Relaxed structures from a DFT study of O on Si's site at the double Shockley stacking fault (6,2) on (0001) in SiC (P63mc); 4H polytype

They can include metastable forms, forms that only their symmetry keeps from distorting, and reference structures, such as a clean host or a free molecule. Many lattices were held, and may come from another functional. Learned potentials proposed many of the starting structures, and made any amorphous part.

A periodic cell with the fault and a point defect at one site (144 C, 1 O and 143 Si atoms), relaxed in r2SCAN:
288
Lattice="9.2277 -5.3276 0 0 10.6552 0 -1.538 0.8879 30.1994" pbc="T T T"
Si 4.614 -2.664 0.005
Si 7.69 -2.664 0.005
Si 0 0 0.005
Si 3.076 0 0.005
Si 6.152 0 0.005
Si 1.538 2.664 0.005
Si 4.614 2.664 0.005
Si 7.69 2.664 0.005
Si 0 5.328 0.005
Si 3.076 5.328 0.005
Si 6.152 5.327 0.005
Si 1.538 7.991 0.005
C 4.613 -2.664 1.891
C 7.689 -2.664 1.891
C 0 0 1.892
C 3.076 0 1.891
C 6.152 0 1.891
C 1.538 2.664 1.891
C 4.614 2.664 1.891
C 7.69 2.664 1.891
C 0 5.328 1.892
C 3.076 5.328 1.891
C 6.152 5.327 1.891
C 1.538 7.991 1.891
Si 7.689 -4.44 2.522
Si 3.075 -1.776 2.522
Si 6.151 -1.775 2.522
Si 1.538 0.888 2.522
Si 4.614 0.888 2.522
Si 7.69 0.888 2.523
Si 0 3.552 2.522
Si 3.076 3.552 2.522
Si 6.152 3.552 2.523
Si 1.538 6.215 2.523
Si 4.614 6.215 2.523
Si 0 8.879 2.522
C 7.688 -4.44 4.414
C 3.075 -1.776 4.415
C 6.149 -1.775 4.413
C 1.538 0.888 4.413
C 4.614 0.889 4.414
C 7.69 0.888 4.415
C -0.001 3.552 4.414
C 3.076 3.553 4.415
C 6.152 3.551 4.416
C 1.538 6.215 4.416
C 4.613 6.215 4.415
C 0 8.878 4.415
Si 7.686 -2.662 5.035
Si 3.076 0 5.038
Si 6.151 0.001 5.038
Si 1.538 2.664 5.035
Si 4.614 2.664 5.04
Si 7.69 2.664 5.041
Si 0 5.328 5.04
Si 3.076 5.328 5.04
Si 6.151 5.327 5.039
Si 1.538 7.991 5.04
Si 4.612 7.991 5.038
Si -0.001 10.654 5.035
C 7.683 -2.66 6.918
C -0.001 0 6.92
C 3.077 -0.001 6.923
C 6.152 0.003 6.924
C 1.537 2.664 6.92
C 4.613 2.664 6.927
C 7.69 2.665 6.928
C -0.001 5.328 6.927
C 3.075 5.327 6.928
C 6.15 5.327 6.926
C 1.537 7.991 6.927
C 4.611 7.989 6.924
Si -0.007 1.779 7.537
Si 1.539 -0.887 7.554
Si 4.617 -0.89 7.553
Si 7.688 -0.886 7.556
Si 3.075 1.774 7.554
Si 6.152 1.777 7.561
Si 1.536 4.438 7.555
Si 4.613 4.439 7.56
Si 7.69 4.441 7.555
Si 0 7.104 7.56
Si 3.074 7.102 7.561
Si 6.148 7.104 7.556
C 1.537 -0.884 9.446
C 4.622 -0.893 9.44
C 7.687 -0.884 9.449
C -0.017 1.785 9.418
C 3.071 1.774 9.446
C 6.146 7.102 9.448
C 6.153 1.781 9.456
C 1.533 4.433 9.452
C 4.613 4.438 9.454
C 7.693 4.446 9.452
C 0.001 7.105 9.454
C 3.071 7.099 9.456
Si 0.006 0.025 10.041
Si 1.519 2.645 10.041
Si 7.678 -2.658 10.069
Si 3.076 -0.001 10.071
Si 6.151 0.004 10.08
Si 4.609 2.661 10.08
Si 7.695 2.673 10.08
Si -0.002 5.327 10.077
Si 3.07 5.317 10.08
Si 6.151 5.329 10.077
Si 1.537 7.996 10.079
Si 4.609 7.99 10.08
C 3.244 -0.098 11.901
C 0.019 0.13 11.927
C 1.434 2.581 11.927
C 7.659 -2.647 11.959
C 6.169 0.014 11.968
C 4.61 2.656 11.967
C 7.718 2.71 11.968
C 0.003 5.324 11.964
C 3.048 5.279 11.967
C 6.155 5.325 11.964
C 1.542 7.997 11.967
C 4.609 7.968 11.968
O 1.268 1.042 12.367
Si 7.671 -4.402 12.598
Si 6.133 -1.766 12.594
Si 4.618 0.892 12.608
Si 7.706 0.911 12.597
Si -0.043 3.548 12.599
Si 3.042 3.472 12.603
Si 6.153 3.556 12.597
Si 1.534 6.211 12.597
Si 4.602 6.189 12.597
Si 0.052 8.947 12.603
Si 3.073 8.873 12.607
C 7.685 -4.433 14.479
C 6.146 -1.773 14.481
C 4.622 0.889 14.49
C 7.694 0.895 14.481
C 3.068 3.537 14.482
C -0.009 3.551 14.479
C 6.154 3.552 14.481
C 1.538 6.213 14.481
C 4.609 6.207 14.481
C 0.008 8.892 14.482
C 3.078 8.87 14.489
C 1.541 0.886 14.696
Si 1.547 -0.894 15.117
Si 4.611 -0.887 15.113
Si 7.685 -0.885 15.108
Si -0.006 1.778 15.113
Si 3.085 1.77 15.117
Si 6.156 1.778 15.113
Si 1.532 4.434 15.107
Si 4.61 4.432 15.106
Si 7.691 4.446 15.107
Si 0.004 7.109 15.106
Si 3.075 7.098 15.112
Si 6.146 7.105 15.108
C 4.613 -0.888 17
C 7.687 -0.887 16.995
C -0.01 1.781 17.011
C 3.087 1.777 17.016
C 6.156 1.777 16.999
C 1.536 4.436 16.994
C 4.613 4.436 16.994
C 7.691 4.442 16.994
C 0.002 7.104 16.994
C 3.076 7.098 16.999
C 6.149 7.104 16.996
C 1.541 9.756 17.016
Si 7.684 -2.661 17.629
Si 0.002 0.001 17.625
Si 3.076 -0.001 17.63
Si 6.151 0.001 17.625
Si 1.538 2.66 17.625
Si 4.62 2.665 17.632
Si 7.693 2.665 17.623
Si -0.001 5.327 17.621
Si 3.075 5.323 17.623
Si 6.151 5.327 17.621
Si 1.54 7.984 17.632
Si 4.612 7.99 17.625
C 7.686 -2.662 19.516
C 0 -0.001 19.514
C 3.078 -0.002 19.517
C 6.152 0 19.512
C 1.538 2.663 19.514
C 4.618 2.665 19.518
C 7.692 2.664 19.511
C 0 5.327 19.509
C 3.076 5.325 19.511
C 6.152 5.327 19.509
C 1.539 7.987 19.518
C 4.613 7.99 19.512
Si 7.69 -4.44 20.137
Si 6.15 -1.776 20.14
Si 1.538 0.887 20.139
Si 4.615 0.888 20.14
Si 7.691 0.888 20.136
Si 0 3.551 20.137
Si 3.077 3.55 20.139
Si 6.155 3.552 20.139
Si 1.538 6.212 20.139
Si 4.614 6.214 20.136
Si 0.001 8.879 20.139
Si 3.076 8.878 20.14
C 7.69 -4.44 22.024
C 6.151 -1.776 22.026
C 1.538 0.887 22.025
C 4.615 0.887 22.026
C 7.691 0.887 22.023
C 0 3.551 22.024
C 3.077 3.551 22.025
C 6.154 3.552 22.025
C 1.538 6.213 22.025
C 4.614 6.214 22.023
C 0.001 8.878 22.025
C 3.076 8.878 22.026
Si 6.152 -3.552 22.655
Si 1.538 -0.889 22.656
Si 4.614 -0.889 22.657
Si 7.69 -0.888 22.655
Si 0 1.775 22.655
Si 3.076 1.775 22.656
Si 6.153 1.776 22.655
Si 1.538 4.438 22.656
Si 4.615 4.439 22.655
Si 7.691 4.44 22.656
Si 0.001 7.102 22.655
Si 3.076 7.102 22.655
C 6.152 -3.552 24.548
C 1.538 -0.888 24.548
C 4.614 -0.888 24.549
C 7.69 -0.888 24.548
C 0 1.776 24.548
C 3.076 1.775 24.548
C 6.152 1.776 24.548
C 1.538 4.439 24.548
C 4.614 4.439 24.548
C 7.69 4.44 24.548
C 0 7.103 24.548
C 3.076 7.103 24.548
Si 7.69 -4.44 25.172
Si 3.076 -1.777 25.172
Si 6.152 -1.776 25.171
Si 1.538 0.887 25.171
Si 4.614 0.888 25.172
Si 7.69 0.887 25.172
Si 0 3.551 25.172
Si 3.076 3.551 25.171
Si 6.152 3.551 25.171
Si 1.538 6.215 25.171
Si 4.614 6.215 25.172
Si 0 8.879 25.172
C 7.69 -4.44 27.058
C 3.076 -1.776 27.058
C 6.152 -1.776 27.058
C 1.538 0.888 27.058
C 4.614 0.888 27.058
C 7.69 0.888 27.058
C 0 3.551 27.058
C 3.076 3.551 27.058
C 6.152 3.552 27.058
C 1.538 6.215 27.058
C 4.614 6.215 27.058
C 0 8.879 27.058
Si 4.614 -2.664 27.689
Si 7.69 -2.664 27.689
Si 0 0 27.689
Si 3.076 0 27.689
Si 6.152 0 27.689
Si 1.538 2.664 27.689
Si 4.614 2.664 27.689
Si 7.69 2.664 27.689
Si 0 5.327 27.689
Si 3.076 5.327 27.689
Si 6.152 5.327 27.689
Si 1.538 7.991 27.689
C 4.614 -2.664 29.581
C 7.69 -2.664 29.581
C 0 0 29.581
C 3.076 0 29.581
C 6.152 0 29.581
C 1.538 2.664 29.581
C 4.614 2.664 29.581
C 7.69 2.664 29.581
C 0 5.328 29.581
C 3.076 5.328 29.581
C 6.152 5.328 29.581
C 1.538 7.991 29.581

A periodic cell with the fault and a point defect at one site (144 C, 1 O and 143 Si atoms), relaxed in r2SCAN:
288
Lattice="9.2277 -5.3276 0 0 10.6552 0 -1.538 0.8879 30.1994" pbc="T T T"
Si 4.624 -2.669 0.004
Si 7.7 -2.669 0.004
Si 0.011 -0.005 0.003
Si 3.086 -0.005 0.003
Si 6.162 -0.005 0.004
Si 1.548 2.657 0.003
Si 4.624 2.658 0.004
Si 7.701 2.659 0.003
Si 0.011 5.321 0.003
Si 3.086 5.321 0.003
Si 6.163 5.322 0.003
Si 1.548 7.986 0.004
C 4.62 -2.666 1.891
C 7.696 -2.667 1.89
C 0.006 -0.002 1.89
C 3.082 -0.003 1.89
C 6.158 -0.003 1.89
C 1.544 2.661 1.89
C 4.62 2.661 1.89
C 7.696 2.661 1.89
C 0.006 5.325 1.89
C 3.082 5.324 1.89
C 6.158 5.324 1.89
C 1.544 7.989 1.89
Si 7.695 -4.442 2.523
Si 3.081 -1.778 2.523
Si 6.157 -1.778 2.523
Si 1.543 0.886 2.523
Si 4.619 0.886 2.523
Si 7.695 0.886 2.523
Si 0.005 3.549 2.523
Si 3.081 3.549 2.523
Si 6.157 3.549 2.523
Si 1.543 6.213 2.523
Si 4.619 6.213 2.523
Si 0.006 8.877 2.523
C 7.691 -4.439 4.416
C 3.077 -1.775 4.416
C 6.153 -1.776 4.416
C 1.539 0.888 4.416
C 4.615 0.888 4.416
C 7.691 0.888 4.416
C 0.001 3.552 4.416
C 3.077 3.552 4.416
C 6.153 3.552 4.416
C 1.539 6.216 4.416
C 4.615 6.216 4.416
C 0.001 8.88 4.416
Si 4.614 -2.663 5.042
Si 7.69 -2.663 5.042
Si 0 0.001 5.042
Si 3.077 0.001 5.042
Si 6.152 0.001 5.042
Si 1.538 2.664 5.042
Si 4.614 2.664 5.042
Si 7.69 2.664 5.042
Si 0 5.328 5.042
Si 3.076 5.328 5.042
Si 6.152 5.328 5.042
Si 1.539 7.992 5.042
C 4.61 -2.661 6.928
C 7.686 -2.661 6.928
C -0.004 0.003 6.929
C 3.072 0.003 6.928
C 6.148 0.003 6.928
C 1.534 2.666 6.929
C 4.61 2.666 6.928
C 7.686 2.666 6.928
C -0.004 5.33 6.928
C 3.072 5.33 6.928
C 6.148 5.33 6.928
C 1.534 7.994 6.928
Si 6.147 -3.548 7.561
Si 1.533 -0.885 7.561
Si 4.609 -0.885 7.562
Si 7.685 -0.884 7.561
Si -0.005 1.779 7.561
Si 3.071 1.779 7.561
Si 6.147 1.779 7.561
Si 1.533 4.443 7.561
Si 4.609 4.442 7.561
Si 7.685 4.443 7.561
Si -0.004 7.107 7.561
Si 3.071 7.107 7.561
C 6.142 -3.547 9.454
C 1.529 -0.882 9.454
C 4.605 -0.883 9.455
C 7.68 -0.882 9.454
C -0.01 1.782 9.455
C 3.066 1.78 9.454
C 6.143 1.78 9.455
C 1.529 4.445 9.453
C 4.605 4.444 9.453
C 7.681 4.445 9.453
C -0.009 7.109 9.453
C 3.067 7.108 9.454
Si 4.604 -2.658 10.081
Si 7.678 -2.657 10.081
Si -0.01 0.006 10.08
Si 3.066 0.005 10.081
Si 6.142 0.005 10.082
Si 1.528 2.669 10.08
Si 4.604 2.668 10.08
Si 7.681 2.669 10.08
Si -0.01 5.334 10.079
Si 3.066 5.332 10.08
Si 6.142 5.333 10.079
Si 1.529 7.998 10.08
C 7.672 -2.654 11.969
C -0.014 0.008 11.967
C 3.062 0.007 11.969
C 6.137 0.007 11.97
C 1.523 2.671 11.967
C 4.599 2.669 11.967
C 7.677 2.671 11.967
C -0.014 5.336 11.965
C 3.062 5.334 11.967
C 6.137 5.334 11.965
C 1.525 8 11.966
C 4.6 7.999 11.97
Si 3.062 -1.767 12.598
Si 6.133 -1.766 12.603
Si 1.524 0.896 12.596
Si 4.599 0.894 12.599
Si 7.676 0.896 12.595
Si -0.016 3.56 12.593
Si 3.061 3.557 12.595
Si 6.136 3.558 12.592
Si 1.524 6.225 12.592
Si 4.599 6.222 12.595
Si 7.673 6.224 12.593
Si -0.013 8.888 12.595
C 3.058 -1.766 14.489
C 6.125 -1.762 14.497
C 1.52 0.897 14.483
C 4.594 0.896 14.489
C 7.673 0.897 14.483
C -0.02 3.562 14.478
C 3.057 3.557 14.483
C 6.131 3.557 14.477
C 1.521 6.228 14.477
C 4.596 6.222 14.483
C 7.669 6.226 14.478
C -0.015 8.89 14.483
Si 1.522 -0.876 15.116
Si 4.582 -0.872 15.134
Si 7.67 -0.878 15.112
Si -0.021 1.786 15.104
Si 3.056 1.782 15.116
Si 6.134 1.784 15.111
Si 4.595 4.445 15.109
Si 7.668 4.448 15.099
Si 1.519 4.452 15.1
Si -0.016 7.115 15.108
Si 3.058 7.112 15.111
Si 6.131 7.113 15.112
C 4.566 -0.863 17.046
C 7.666 -0.877 16.999
C -0.023 1.787 16.985
C 3.052 1.786 17.009
C 6.132 1.783 16.998
C 4.593 4.444 16.996
C 7.659 4.445 16.979
C 1.516 4.46 16.98
C -0.017 7.116 16.996
C 3.058 7.113 16.998
C 6.128 7.115 16.999
C 1.515 9.779 17.008
Si 7.671 -2.655 17.62
Si -0.023 0.015 17.611
Si 6.128 0.011 17.633
Si 1.512 2.672 17.612
Si 4.597 2.67 17.629
Si 7.672 2.674 17.622
Si -0.019 5.339 17.62
Si 3.057 5.334 17.622
Si 6.131 5.335 17.62
Si 1.522 8 17.629
Si 4.59 8.003 17.633
Si 3.006 0.038 17.689
C 1.529 2.862 19.434
C -0.178 10.561 19.433
C 4.602 -2.655 19.518
C 7.673 -2.656 19.507
C 6.136 0.002 19.517
C 4.61 2.665 19.517
C 7.674 2.657 19.509
C -0.018 5.342 19.506
C 3.073 5.341 19.509
C 6.128 5.332 19.506
C 1.532 7.99 19.517
C 3.05 0.012 19.652
Si 7.679 -4.431 20.126
Si 6.144 -1.774 20.137
Si 7.679 0.89 20.138
Si -0.015 3.552 20.126
Si 3.077 3.554 20.135
Si 6.15 3.557 20.134
Si 1.531 6.21 20.135
Si 4.605 6.22 20.138
Si -0.004 8.874 20.135
Si 4.627 0.906 20.171
Si 3.063 8.855 20.172
O 1.81 0.728 20.369
C 7.709 -4.452 22.007
C 6.166 -1.786 22.022
C 1.654 0.819 21.956
C 4.656 0.882 22.042
C 7.709 0.875 22.025
C 0.018 3.538 22.007
C 3.095 3.541 22.02
C 6.171 3.543 22.022
C 1.553 6.2 22.022
C 4.633 6.202 22.025
C 3.1 8.843 22.043
C 0.016 8.864 22.02
Si 6.174 -3.562 22.65
Si 7.707 -0.905 22.65
Si 0.047 1.747 22.568
Si 3.13 1.771 22.648
Si 1.555 4.424 22.645
Si 7.71 4.429 22.645
Si 1.567 9.72 22.648
Si 4.635 -0.902 22.661
Si 6.185 1.769 22.663
Si 4.635 4.429 22.652
Si 0.018 7.088 22.652
Si 3.096 7.075 22.663
C 6.174 -3.563 24.541
C 4.633 -0.9 24.549
C 7.71 -0.903 24.541
C 0.042 1.751 24.492
C 3.096 1.764 24.539
C 1.557 4.428 24.538
C 4.633 4.427 24.545
C 7.708 4.427 24.538
C 0.019 7.091 24.545
C 1.557 9.754 24.539
C 6.175 1.765 24.551
C 3.096 7.087 24.551
Si 7.719 -4.452 25.148
Si 0.024 3.531 25.148
Si 6.172 -1.789 25.169
Si 1.562 0.873 25.158
Si 4.635 0.876 25.17
Si 7.711 0.874 25.17
Si 3.094 3.541 25.166
Si 6.172 3.541 25.17
Si 1.556 6.202 25.17
Si 4.636 6.202 25.17
Si 0.017 8.867 25.166
Si 3.095 8.865 25.17
C 7.712 -4.447 27.041
C 1.555 0.878 27.046
C 0.017 3.536 27.041
C 6.168 -1.786 27.054
C 4.629 0.879 27.055
C 7.706 0.877 27.055
C 3.092 3.542 27.052
C 6.169 3.544 27.055
C 1.554 6.204 27.055
C 4.632 6.206 27.055
C 0.016 8.87 27.052
C 3.09 8.87 27.055
Si 4.629 -2.673 27.687
Si 7.707 -2.674 27.681
Si 0.016 -0.008 27.682
Si 3.09 -0.009 27.685
Si 6.167 -0.009 27.686
Si 1.553 2.653 27.682
Si 4.629 2.656 27.686
Si 7.706 2.654 27.686
Si 0.015 5.314 27.682
Si 3.092 5.318 27.686
Si 6.171 5.321 27.682
Si 1.552 7.981 27.686
C 4.624 -2.669 29.579
C 7.701 -2.67 29.575
C 0.011 -0.006 29.575
C 3.086 -0.005 29.577
C 6.162 -0.006 29.579
C 1.549 2.658 29.576
C 4.625 2.659 29.578
C 7.701 2.657 29.578
C 0.011 5.319 29.576
C 3.087 5.322 29.578
C 6.165 5.323 29.576
C 1.548 7.985 29.578

A periodic cell with the fault and a point defect at one site (144 C, 1 O and 143 Si atoms), relaxed in r2SCAN:
288
Lattice="9.2277 -5.3276 0 0 10.6552 0 -1.538 0.8879 30.1994" pbc="T T T"
Si 4.615 -2.664 0.01
Si 7.69 -2.664 0.011
Si 0.001 -0.001 0.01
Si 3.076 -0.001 0.01
Si 6.152 -0.001 0.01
Si 1.539 2.663 0.01
Si 4.614 2.663 0.01
Si 7.69 2.663 0.011
Si 0 5.327 0.011
Si 3.076 5.327 0.011
Si 6.152 5.327 0.011
Si 1.538 7.991 0.01
C 4.614 -2.664 1.897
C 7.691 -2.664 1.897
C 0.001 0 1.897
C 3.077 0 1.897
C 6.152 0 1.897
C 1.539 2.664 1.897
C 4.614 2.664 1.897
C 7.69 2.664 1.897
C 0 5.327 1.897
C 3.077 5.327 1.897
C 6.153 5.327 1.897
C 1.539 7.991 1.897
Si 7.691 -4.44 2.528
Si 3.077 -1.776 2.528
Si 6.152 -1.776 2.528
Si 1.539 0.888 2.528
Si 4.614 0.888 2.528
Si 7.69 0.888 2.528
Si 0.001 3.552 2.528
Si 3.076 3.552 2.528
Si 6.152 3.552 2.528
Si 1.539 6.215 2.528
Si 4.615 6.215 2.528
Si 0.001 8.879 2.528
C 7.69 -4.439 4.421
C 3.077 -1.776 4.421
C 6.153 -1.776 4.421
C 1.539 0.888 4.421
C 4.615 0.888 4.421
C 7.69 0.888 4.421
C 0.001 3.552 4.421
C 3.077 3.552 4.421
C 6.153 3.552 4.421
C 1.539 6.216 4.421
C 4.615 6.216 4.421
C 0.001 8.879 4.421
Si 4.615 -2.663 5.045
Si 7.691 -2.664 5.045
Si 0.001 0 5.044
Si 3.077 0 5.044
Si 6.153 0 5.045
Si 1.539 2.664 5.045
Si 4.615 2.664 5.045
Si 7.691 2.664 5.045
Si 0.001 5.328 5.044
Si 3.077 5.328 5.045
Si 6.153 5.328 5.045
Si 1.539 7.992 5.045
C 4.615 -2.663 6.931
C 7.691 -2.663 6.931
C 0.001 0.001 6.931
C 3.077 0.001 6.931
C 6.153 0.001 6.931
C 1.539 2.665 6.931
C 4.615 2.664 6.931
C 7.691 2.665 6.931
C 0.001 5.328 6.931
C 3.077 5.328 6.931
C 6.153 5.328 6.931
C 1.539 7.992 6.931
Si 6.153 -3.551 7.562
Si 1.539 -0.887 7.562
Si 4.615 -0.887 7.562
Si 7.691 -0.887 7.562
Si 0.001 1.777 7.562
Si 3.077 1.777 7.562
Si 6.153 1.777 7.562
Si 1.539 4.441 7.562
Si 4.615 4.44 7.562
Si 7.691 4.44 7.562
Si 0.001 7.104 7.562
Si 3.077 7.104 7.562
C 6.153 -3.551 9.454
C 1.539 -0.887 9.454
C 4.615 -0.887 9.454
C 7.691 -0.887 9.454
C 0.001 1.777 9.454
C 3.077 1.777 9.454
C 6.153 1.777 9.454
C 1.539 4.441 9.454
C 4.615 4.441 9.454
C 7.691 4.44 9.454
C 0.001 7.105 9.454
C 3.077 7.105 9.454
Si 4.615 -2.663 10.079
Si 7.691 -2.663 10.078
Si 0.001 0.001 10.078
Si 3.077 0.001 10.078
Si 6.153 0.001 10.079
Si 1.539 2.665 10.078
Si 4.615 2.665 10.079
Si 7.691 2.665 10.079
Si 0.001 5.329 10.079
Si 3.077 5.329 10.079
Si 6.153 5.328 10.079
Si 1.539 7.993 10.078
C 4.616 -2.663 11.966
C 7.692 -2.663 11.965
C 0.001 0.001 11.965
C 3.078 0.001 11.965
C 6.154 0.001 11.966
C 1.54 2.665 11.965
C 4.616 2.665 11.966
C 7.691 2.664 11.966
C 0.002 5.329 11.966
C 3.078 5.329 11.966
C 6.153 5.328 11.966
C 1.54 7.993 11.965
Si 7.691 -4.439 12.591
Si 3.078 -1.775 12.591
Si 6.154 -1.775 12.591
Si 1.54 0.889 12.59
Si 4.616 0.889 12.592
Si 7.691 0.889 12.593
Si 0.001 3.553 12.591
Si 3.078 3.553 12.592
Si 6.154 3.553 12.594
Si 1.54 6.217 12.591
Si 4.616 6.216 12.593
Si 0.001 8.88 12.591
C 7.691 -4.439 14.479
C 3.078 -1.776 14.478
C 6.155 -1.776 14.479
C 1.54 0.889 14.477
C 4.617 0.889 14.479
C 7.691 0.889 14.482
C 0.001 3.554 14.478
C 3.079 3.554 14.479
C 6.154 3.553 14.483
C 1.54 6.218 14.478
C 4.615 6.216 14.482
C 0.001 8.88 14.478
Si 6.153 -3.551 15.107
Si 1.54 -0.888 15.099
Si 4.617 -0.888 15.102
Si 7.691 -0.887 15.108
Si 0.001 1.777 15.1
Si 3.079 1.777 15.102
Si 6.154 1.777 15.109
Si 1.54 4.443 15.102
Si 4.616 4.441 15.109
Si 7.693 4.441 15.107
Si 0.002 7.104 15.107
Si 3.078 7.104 15.108
C 6.154 -3.551 16.996
C 4.619 -0.889 16.988
C 7.691 -0.887 16.997
C 0 1.778 16.985
C 3.078 1.777 16.987
C 6.154 1.778 16.998
C 1.54 4.444 16.988
C 4.618 4.44 16.998
C 7.697 4.443 17
C 0.002 7.104 16.996
C 3.078 7.103 16.997
C 1.54 9.765 16.985
Si 4.614 -2.663 17.623
Si 7.69 -2.662 17.622
Si 0.014 0.007 17.603
Si 3.069 0.003 17.603
Si 6.15 0.002 17.624
Si 1.537 2.657 17.603
Si 4.614 2.664 17.624
Si 7.695 2.667 17.624
Si 0.002 5.327 17.623
Si 3.077 5.325 17.624
Si 6.158 5.329 17.624
Si 1.54 7.99 17.622
C 7.685 -2.659 19.511
C 3.158 -0.075 19.452
C 0.052 0.026 19.504
C 6.143 0.005 19.512
C 4.617 2.665 19.513
C 7.7 2.68 19.511
C 1.517 2.777 19.452
C -0.005 5.332 19.512
C 3.078 5.318 19.512
C 6.173 5.327 19.512
C 1.54 7.983 19.511
C 4.615 7.985 19.512
O 1.304 0.746 19.98
Si 7.706 -4.422 20.149
Si 6.145 -1.773 20.141
Si 4.59 0.901 20.15
Si 7.688 0.897 20.141
Si -0.016 3.549 20.148
Si 3.077 3.526 20.149
Si 6.157 3.554 20.141
Si 1.538 6.207 20.141
Si 4.622 6.209 20.141
Si 0.023 8.881 20.148
Si 3.066 8.865 20.149
C 7.691 -4.438 22.027
C 6.149 -1.775 22.026
C 4.613 0.888 22.028
C 7.688 0.889 22.025
C 3.077 3.55 22.028
C -0.005 3.554 22.028
C 6.154 3.552 22.026
C 1.538 6.211 22.026
C 4.616 6.212 22.025
C 0.003 8.877 22.027
C 3.076 8.872 22.028
C 1.53 0.882 22.198
Si 3.076 1.775 22.648
Si 6.151 -3.551 22.658
Si 4.61 -0.889 22.658
Si 7.687 -0.886 22.659
Si -0.007 1.781 22.661
Si 6.151 1.776 22.658
Si 1.537 4.435 22.658
Si 4.615 4.438 22.658
Si 7.693 4.44 22.658
Si 0 7.1 22.658
Si 3.077 7.098 22.659
Si 1.54 9.757 22.66
C 6.152 1.776 24.55
C 4.615 4.439 24.55
C -0.001 7.101 24.55
C 6.151 7.103 24.55
C 4.612 -0.889 24.551
C 7.687 -0.887 24.551
C -0.009 1.781 24.562
C 3.081 1.778 24.555
C 1.537 4.437 24.551
C 7.691 4.439 24.551
C 3.077 7.099 24.551
C 1.539 9.755 24.561
Si 7.688 -4.439 25.178
Si 6.151 -1.776 25.175
Si 1.537 0.886 25.166
Si 4.614 0.888 25.176
Si 7.689 0.887 25.175
Si -0.003 3.553 25.179
Si 3.077 3.551 25.176
Si 6.152 3.551 25.175
Si 1.538 6.214 25.175
Si 4.614 6.214 25.175
Si 0 8.876 25.178
Si 3.076 8.875 25.179
C 6.152 -1.777 27.062
C 1.538 0.887 27.059
C 4.615 0.886 27.062
C 7.69 0.887 27.062
C 0 3.553 27.064
C 3.076 3.552 27.062
C 6.152 3.551 27.061
C 1.538 6.215 27.062
C 4.614 6.214 27.062
C 7.688 6.214 27.064
C -0.001 8.877 27.064
C 3.078 8.877 27.064
Si 4.615 -2.665 27.695
Si 7.69 -2.665 27.694
Si 0.001 -0.001 27.692
Si 3.075 -0.001 27.692
Si 6.152 -0.001 27.693
Si 1.538 2.662 27.692
Si 4.614 2.663 27.693
Si 7.689 2.663 27.694
Si 0 5.328 27.694
Si 3.076 5.327 27.694
Si 6.152 5.326 27.694
Si 1.538 7.991 27.694
C 4.615 -2.665 29.587
C 7.69 -2.664 29.586
C 0.001 -0.001 29.586
C 3.076 -0.001 29.585
C 6.152 -0.001 29.586
C 1.538 2.663 29.585
C 4.614 2.663 29.585
C 7.69 2.663 29.586
C 0 5.328 29.587
C 3.076 5.327 29.586
C 6.152 5.327 29.587
C 1.538 7.991 29.586
